1. TaAlRu3 [Cmcm]: MS-PBEl density of states within about 0.2 eV of the Fermi level 0.530 states/eV per atom
2. tetragonal Al3P2As [#119], +1.5% biaxial strain in the (001) plane, other dimensions held: PET-OMat-S (machine-learned potential) (remark: without LO-TO splitting) highest zone-center phonon frequency 417 cm-1
3. trigonal Mg2Hg2Se3Te [#156], -1% biaxial strain in the (0001) plane: DFT-PBEsol energy relative to the unstrained cell 1.382 meV/atom, mean in-plane stress, positive in tension -0.764 GPa
4. CsRbAlGaS4 [C2]: r²SCAN+SOC hole mass (harmonic mean over directions) 1.958 m_e, energy of mixing from CsRbAl2S4 and CsRbGa2S4 in the C2 structure 1.346 meV/atom
5. monoclinic Ti4MoWC4 [#6], -0.75% biaxial strain in the (001) plane: DFT-r2SCAN density of states within about 0.2 eV of the Fermi level 0.256 states/eV per atom, energy relative to the unstrained cell 2.034 meV/atom, mean in-plane stress, positive in tension -3.899 GPa
6. rhombohedral Pb3SnO6 [#148], +2% uniaxial strain along [11-20]: DFT-r2SCAN lowest optical phonon at the zone centre (negative if imaginary) 58.71 cm⁻¹, mean electronic relative permittivity 6.521, long-wavelength refractive index (mean over directions) 2.554
7. hexagonal Zr3AuGa5 [#189]: DFT-r2SCAN volume 17.9 Å³/atom
8. orthorhombic SnS [#62], +2% biaxial strain in the (100) plane: DFT-PBEsol (remark: doubtful: it relaxed to a cell whose proportions differ from the given one's by over 8%) energy relative to the unstrained cell 4.833 meV/atom, mean in-plane stress, positive in tension 1.574 GPa
9. monoclinic Ag2HgSiSe3Te [#8]: PET-OMat-S (machine-learned potential) shear modulus (Hill average) 14.45 GPa, Young's modulus (Hill average) 38.85 GPa, Poisson's ratio (Hill average) 0.345, longitudinal speed of sound in a polycrystal 3.193 km/s, transverse speed of sound in a polycrystal 1.554 km/s, elastic Debye temperature 171.1 K
10. monoclinic HfTa2VC2 [#6]: r²SCAN-L (remark: doubtful: it includes the strain energy of another functional's geometry) formation energy -0.59 eV/atom
11. TaAlPt3 [Cmcm]: DFT-PBEsol volume 15.5 Å³/atom
12. Li2Ba2ZrS5 [C2/m], +0.5% biaxial strain in the (001) plane: WC theoretical band gap 0.79 eV
13. Ti3MoCN3 [Pmm2]: PBEsol+DMFT largest lasting moment of a d shell in the paramagnet 0.177 μB, largest instantaneous moment of a d shell 1.710 μB, mass enhancement of the quasiparticles 1.160
14. tetragonal Cs2Li4Br5Cl [#121], at 1 GPa: HSE06+BSE refractive index at 589 nm with excitons 1.855
15. trigonal ZrSi2Ge3 [#156]: DFT-HSE06 theoretical smallest direct gap 0.305 eV
16. orthorhombic Cs2Ag2ZnHgSe4 [#21]: HSE03+SOC hole mass (harmonic mean over directions) 0.495 m_e, highest zone-centre vibration of the computed cell 165.2 cm⁻¹
17. rhombohedral MgHf2C [#166]: PET-OMAD-S (machine-learned potential) volume 17.7 Å³/atom
18. orthorhombic ZnBiP [#24]: vdW-DF3-opt2 density of states within about 0.2 eV of the Fermi level 0.042 states/eV per atom
19. hexagonal Ti6PdAs2 [#189]: DFT-HSE06 density of states within about 0.2 eV of the Fermi level 0.568 states/eV per atom
20. monoclinic MgCd2AsClI2 [#6]: DFT-HSE06 elastic Debye temperature 133.6 K
21. cubic AuCu4Sn [#216]: DFT-PBEsol lattice constant a 6.938 Å, density 11.33 g/cm³, mean distance to the nearest neighbour 2.591 Å
22. tetragonal Y4Ti4Si3Ge [#107]: MACE-MPA-0 (machine-learned potential) bulk modulus 84 GPa
23. orthorhombic HgSnSe [#67], at 6 GPa: r²SCAN+SOC volume 23.8 Å³/atom
24. orthorhombic ZrMo3CN3 [#38]: rSCAN density of states within about 0.2 eV of the Fermi level 0.504 states/eV per atom